With HSE06 at r2SCAN's lattice, we obtain for Sb on Si's site next to interstitial N in diamond cubic Si (Fd-3m) (charge 0, Cs symmetry, local vibrational mode: the 2nd highest of 3) a harmonic mode frequency ω (64-site supercell, Brillouin zone sampled at one point) of 687 cm^-1.

With r2SCAN+rVV10, we obtain for a gain peak (mostly the O-H stretch of hydrogen-bonded OH bonded to Si; the higher in wavenumber of 2 such) in the infrared difference spectrum (after less before, reacting groups only, field normal to the surface, 20 cm-1 line width) of the step O-SiH3* + H2O → O-SiH2(OH)* + H2 (earlier: SiH3(NiPr2) binds at O-H and loses NiPr2 as HNiPr2) on α-cristobalite SiO2(101) with 4.9 single silanols per nm² (1.6 nm² cell) (remark: such values missed their lab check in r2SCAN+rVV10; the product may have lower forms) a harmonic wavenumber of 3600 cm^-1.